First-principles data

compound, space group, case, functional, remark, result
Ta self-diffusion along the Σ7 (321)[-111] symmetric tilt grain boundary in bcc Ta, -, -, r2SCAN, "this method missed its lab check; metastable, as the host can rebuild around the defect; may depend on the cell's width", migration barrier of the Ta self-interstitial (along [1-45]) 1.93 eV
"TiO2 (anatase, (101) surface, no adsorbates)", -, "ordered monolayer of the carboxylic acid C12H22O2 (R-COOH → RCOO* + H*, R = undec-10-enyl, H* on a surface anion), surface density 2.58 molecules per nm², 1 in each cell", optB88-vdW on rev-vdW-DF2 geometries, not checked against measurements, "reaction energy per molecule (from the uncoated surface and the gas, negative if favourable) -2.48 eV"
[Cr(CH3N5)2(OH)2(H2O)2]+ in water, -, "octahedral, quartet, ligand bound by 2 ring N, protonated at ring N ×2; ligand, in any protonation state: 5-aminotetrazolate", B3LYP-D4/C-PCM with no outer waters, -, O-H bond length of the most positive H 0.972 Å; zero-point energy 547.1 kJ/mol; coordination number of Cr 6
wurtzite gallium(III) nitride, -, "(F_N–In_Ga) defect complex, charge +1, spin 1/2, about Cs symmetry, nucleus: N with 3 Ga at 1.92 Å and 1 In at 2.12 Å, 2.12 Å from the atom with the most spin", r2SCAN on HSE06 geometries, this charge is never the stable one, quadrupole coupling eQVzz/h of ¹⁴N -0.32 MHz; net spin on the atom (in its Voronoi cell) 0.084 electrons
a-InZnO (In:Zn = 1:3), -, "O atom (of a hydroxyl; neighbours Zn at 2.00 Å (which has 4 O), Zn at 2.08 Å (4 O), Zn at 2.10 Å (4 O); H at 0.972 Å; 0.97 Å from the defect) at interstitial H (charge -1; as a hydroxyl; nearest metals In at 2.5 Å, Zn at 2.5 Å, Zn at 2.6 Å, Zn at 2.6 Å and Zn at 2.7 Å)", LAK ΔSCF on r2SCAN geometries, "a learned potential made the glass; it may ionize in a larger cell; metals trap two of the electrons, and in HSE06 such forms are almost never as stable as charge +1; includes a lasting rearrangement of the glass; without the cell's charged background, about 0.2 eV higher per unit of positive charge", core-level O 1s binding-energy shift (relative to its element's mean in the defect-free film) 1.73 eV
reactant complex of the gas-phase abstraction Al(CH3CH(CH3)O)(CH3)2 + H → Al(CH3C(CH3)O)(CH3)2 + H2, -, multiplicity: doublet, PBE0-D3(BJ)//ωB97X-D3(BJ), not checked against measurements, enthalpy at 298 K relative to the separated reactants -31.8 kJ/mol
amorphous In-Ga-Zn-O (In:Ga:Zn = 1:3:2), -, "Ga atom (neighbours O at 1.84, 1.87, 1.89 and 2.09 Å; H at 1.77 Å; nearest metal Zn at 2.93 Å; 1.77 Å from the defect) at interstitial H (charge -1; as H on metal; nearest metals Ga at 1.8 Å, In at 1.9 Å, Ga at 3.1 Å, Ga at 3.3 Å and Ga at 3.3 Å)", HSE06 on r2SCAN geometries, such values missed their lab check; a learned potential made the glass; usually not the lowest form at this charge; includes a lasting rearrangement of the glass, quadrupole coupling C_Q of ⁷¹Ga -19.1 MHz; field-gradient asymmetry η 0.45
AlH3(N(CH3)3) adsorbed on Al-terminated RuAl(100) precovered with 1.9 chd per nm², -, "1.61 nm² cell, chd: 1,3-cyclohexadiene", optB88-vdW//rev-vdW-DF2, the same calculation in rev-vdW-DF2 missed its lab check on clean surfaces, adsorption energy (negative if bound) -2.32 eV
Si(001)-(2×1) surface covered with adsorbed hydrogen, -, "those unreacted Si-H bonds that were held in place (14 per cell) around the step BH3(g) + H* → BH2* + H2(g) (at a surface Ge atom next to Ge), cell area 2.4 nm²", finite-field PBEsol, not checked against measurements; the product may have lower forms; each bond is taken as a local mode, "summed infrared intensity of their stretches (after the step, field normal to the surface) 162 km/mol"
"AlH(CH3)2(ads) on Al3Ti(110) (Al-term., 3.6 CH3CH(CH3)O/nm² preadsorbed)", -, surface cell area 1.4 nm², r2SCAN+rVV10//rev-vdW-DF2, "the same calculation in rev-vdW-DF2 missed its lab check on clean surfaces; the layer rearranges into a higher form than its reference, and a lower one may exist; an adsorbed state may be short-lived; it binds differently on the clean surface", change in adsorption energy from the clean surface (positive if weaker) 0.89 eV
cleavage of the Si–O bond in the cluster model Si(NH2)3–OSiH3 of silicon oxynitride by HF2⁻ and NH4⁺ in water, -, "associative reaction path, 1 M etchant as a preformed complex, 3 added explicit waters", LC-ωPBE-D3(BJ)/SMD//B3LYP-D4, this method missed its lab check, "Gibbs energy of the third intermediate relative to the separated reactants (adduct, 25 °C) -44.4 kJ/mol; Gibbs energy of the fourth transition state relative to the separated reactants (Si-O breaks and H transfer, 25 °C) 12.2 kJ/mol; Gibbs energy of the product complex relative to the separated reactants (25 °C) -30.4 kJ/mol"
amorphous In-Ga-Zn-O (In:Ga:Zn = 2:1:2), -, "Zn atom (bonded to 4 O; 2.40 Å from the defect) at interstitial H (charge +1; as a hydroxyl; nearest metals Zn at 2.4 Å, Zn at 2.5 Å, Zn at 2.5 Å, In at 2.6 Å and In at 3.0 Å)", r2SCAN, such values missed their lab check; a learned potential made the glass; includes a lasting rearrangement of the glass, quadrupole coupling C_Q of ⁶⁷Zn 20.5 MHz; field-gradient asymmetry η 0.29
Al_Ga-F complex near the a-HfO2/a-InGaZnO4 interface, -, 1.0 Å into the a-InGaZnO4 from interface 1, r2SCAN, one site in one model; shallow levels aren't counted; the passivant doesn't stay bonded at the defect; includes a wider rearrangement of the stack, stable charge with the Fermi level at the VBM of amorphous InGaZnO4 1 e; stable charge with the Fermi level at the CBM of amorphous InGaZnO4 -1 e
gas-phase reaction SiHCl(NH2)2 + NH3 → SiH(NH2)3 + HCl, -, -, PBE0-D3(BJ)//ωB97X-D3(BJ), the same calculation in ωB97M-V missed its lab check on activation energies, "transition-state enthalpy at 298 K (relative to the separated reactants, singlet path, step 1 of 2) 14.3 kJ/mol"
amorphous In-Ga-Zn-O (In:Ga:Zn = 1:2:1), -, "O atom (bonded to 1 In, 1 Ga and 1 Zn; 2.95 Å from the defect) at interstitial H (charge -1; as a hydroxyl; nearest metals Zn at 2.5 Å, Ga at 2.5 Å, Ga at 2.6 Å, Zn at 2.9 Å and Ga at 3.1 Å)", HSE06 on r2SCAN geometries, "such values missed their lab check; a learned potential made the glass; it may ionize in a larger cell; metals trap two of the electrons, and in HSE06 such forms are almost never as stable as charge +1; includes a lasting rearrangement of the glass", quadrupole coupling C_Q of ¹⁷O -5.68 MHz
Ti2AlC, P63/mmc, "P migration by the interstitial mechanism, in the fastest direction, within the (001) plane, under 1 bar each of PH3 and H2, as if the solution stayed dilute and no compound formed", PBEsol + harmonic transition-state theory on rescaled r2SCAN geometries and vibrations, "not checked against measurements; beyond the dilute limit, so only a formal value", log10 of the permeability in atoms/(m s) (100 °C) 27.2; log10 of the permeability in atoms/(m s) (400 °C) 25.4; log10 of the permeability in atoms/(m s) (800 °C) 24.8
VC, Fm-3m, F trapped at a vacancy of C, PBEsol on rescaled r2SCAN geometries, "not checked against measurements; run without spin, though r2SCAN would give the crystal moments", log10 of the vacancies per host atom needed to trap half of the F (100 °C) -32.8; log10 of the vacancies per host atom needed to trap half of the F (400 °C) -18.0; log10 of the vacancies per host atom needed to trap half of the F (800 °C) -11.1
Zn(C2H5)2 adsorbed on Ir(111) precovered with 1.9 hfac per nm², -, "1.61 nm² cell, hfac: hexafluoroacetylacetonate", RPBE//rev-vdW-DF2, the same calculation in rev-vdW-DF2 missed its lab check on clean surfaces, adsorption energy (negative if bound) 0.93 eV
"reactant-side complex (gas-phase insertion, TiI4 + SiHCl → Ti(SiHClI)I3)", -, spin-zero state, ωB97X-D3(BJ), -, entropy at 298 K and 1 bar relative to the separated reactants -153.7 J/(mol K); Ti-H distance (additional bond between the two reactants) 1.89 Å; Ti-H Mayer bond order (additional bond between the two reactants) 0.36; total Hirshfeld charge on the first reactant's atoms 0.10 e
Ta4N3, "I4/mmm, No. 139", "F_i, in 1 bar HF + 1 bar H2, provided no compound precipitates", r2SCAN+rVV10 on rescaled r2SCAN geometries, not checked against measurements, log10 of the solubility in F atoms per host atom (100 °C) -41.3; log10 of the solubility in F atoms per host atom (400 °C) -24.9; log10 of the solubility in F atoms per host atom (800 °C) -17.2
wurtzite aluminum nitride, -, "Ir_Al, charge -1, spin 3/2, about C3v symmetry, nucleus: N with 4 Al at 1.89 to 1.90 Å, 3.23 Å from the atom with the most spin", HSE06, -, isotropic ¹⁴N hyperfine coupling a 2.13 MHz; axial ¹⁴N hyperfine coupling b (A∥ = a + 2b) 0.39 MHz; quadrupole coupling eQVzz/h of ¹⁴N -0.06 MHz; net spin on the atom (in its Voronoi cell) 0.024 electrons; net s spin on the atom (in its PAW sphere) 0.002 electrons; net p spin on the atom (in its PAW sphere) 0.012 electrons
the aqueous oxidation of the Si-H bond of SiH(SiH3)(OH)-H (a cluster model of silicon) by H2O2, -, "3 further explicit waters, etchant at 1 mol/L, multistep oxidation", LC-ωPBE-D3(BJ)/SMD//B3LYP-D4, this method missed its lab check; the change with temperature is unreliable, "log10 of the Eyring rate per bond in s⁻¹ (80 °C, 1 mol/L of etchant) -9.5"
a-SiC:H with 42 at.% H (modeled as Si40C44H60), -, "reaction Si-CH3 + HBr → Si-Br + CH4 of one molecule with one Si-CH3 bond, at a representative 1.89 Å Si–C bond, with the attacked Si coordinated by 4 C, and the leaving C by 3 H and 1 Si at 111°, 111° and 112° to that bond", r2SCAN+rVV10, this method missed its lab check on reaction energies; the glass is a bond-switching model, "reaction energy (from the free gas and the empty glass, with the by-product removed to the gas, negative if favourable) -1.30 eV"
α-cristobalite SiO2(101) surface with 4.9 single silanol groups per nm², -, "Br atom (bonded to In; accepting an H bond from O; one of 3 alike) of intact adsorbed InBr3, adsorbate coverage of 0.61 per nm²", PBEsol ΔSCF on r2SCAN+rVV10 geometries, not checked against measurements, core-level Br 3d5/2 binding-energy shift (relative to Br bonded to In in gaseous InBr3) -0.94 eV
magnesia (MgO), "Fm-3m, No. 225", "Mg recoil, 184-atom simulation box at 0 K, individual trajectory at recoil energy 74 eV, 6 bonded O neighbours, impulse along [-1 -0.88 -0.23] at 42° to the direction towards one of them, Mg atom 2.9 Å forward along the recoil axis and 0.6 Å off it", r2SCAN molecular dynamics, -, distance of the struck atom from its site (at 33.76 fs) 3.29 Å; distance of the struck atom from its site (at 52.21 fs) 3.37 Å; distance of the struck atom from its site (at 76.34 fs) 3.18 Å; distance of the struck atom from its site (at 114.14 fs) 2.75 Å; distance of the struck atom from its site (at 173.23 fs) 2.57 Å; distance of the struck atom from its site (at 258.32 fs) 2.88 Å
an O vacancy near the interface of HfO2/SiO2 on Si(110), -, "1.9 Å into the amorphous SiO2 from interface 1, the upper (110) face of Si against SiO2, at a site bonded to 2 Si", r2SCAN, one site in one model; a nearby site is lower; a lower state of another sort isn't counted; the defect moves or rebonds away from this site; not converged with the cell's size; the same calculation in HSE06 missed its lab check, effective correlation energy U (charge +1) -1.11 eV
Mo interstitial in a-Hf2Si2O5N2, -, "in charge state +5, E_F = (E_VBM + E_CBM)/2, averaged over the most favourable site per cell", PBEsol on r2SCAN geometries, not checked against measurements; a learned potential made the glass, solution energy (against bulk Mo) 4.73 eV; solution energy (against a free Mo atom) -2.39 eV
nickel monoaluminide (NiAl), "Pm-3m, No. 221", "scandium impurity atoms dissolved, rich limits from the elemental reference phases or the onset of spontaneous vacancy formation, neglecting secondary compound phases", optB86b-vdW on r2SCAN geometries, the same calculation in r2SCAN missed its lab check; this route is in doubt, "equilibrium activation energy of diffusion by Ni vacancies, from its most stable site (Ni-rich) 6.32 eV; equilibrium activation energy of diffusion by Al vacancies, from its most stable site (Ni-rich) 2.44 eV; equilibrium activation energy of diffusion by Ni vacancies, from its most stable site (Al-rich) 3.13 eV; equilibrium activation energy of diffusion by Al vacancies, from its most stable site (Al-rich) 3.51 eV"
SiHCl2* → SiCl2* + H* on Si-terminated HfSi(210) (b < c < a), -, -, harmonic transition-state theory on optB88-vdW//rev-vdW-DF2, the same calculation in rev-vdW-DF2 missed its lab check on barriers, "log10 of the forward rate constant in s⁻¹ (200 °C) 6.2; log10 of the forward rate constant in s⁻¹ (300 °C) 7.4; log10 of the forward rate constant in s⁻¹ (400 °C) 8.3; log10 of the backward rate constant in s⁻¹ (300 °C, per site at unit coverages) 9.2"
aqueous cleavage of the Si-Si bond of SiH(NH2)2-SiH3 (a cluster model of silicon-rich nitride) by F⁻, -, "associative attack at 1 molar etchant, with 3 more water molecules included explicitly", ωB97M-V/SMD//B3LYP-D4, this method missed its lab check, gas-phase electronic part of the Gibbs energy barrier at 25 °C -44.2 kJ/mol; continuum solvation part of the Gibbs energy barrier at 25 °C 52.7 kJ/mol; zero-point part of the Gibbs energy barrier at 25 °C -6.8 kJ/mol; thermal enthalpy part of the Gibbs energy barrier at 25 °C -2.3 kJ/mol; entropic (-TΔS) part of the Gibbs energy barrier at 25 °C 57.4 kJ/mol
B-tantala, -, N_i, HSE06, this charge state isn't settled, "distance from the N atom to its nearest neighbour, O (charge +5) 1.23 Å"
aluminum arsenide (AlAs), "F-43m, No. 216", "substitutional As on the Al site at the Al core of the undissociated 60° dislocation, Burgers vector 1/2⟨110⟩, line along ⟨110⟩, glide plane (111), core structure: glide set, with a 5/7 ring and a single period, one defect per 16.1 Å of line", r2SCAN, not checked against measurements, "transition level above the bulk valence band (0/-2, at the core) 1.11 eV; transition level above the bulk valence band (+2/+1, in the bulk) 0.39 eV; transition level above the bulk valence band (+1/0, in the bulk) 0.87 eV"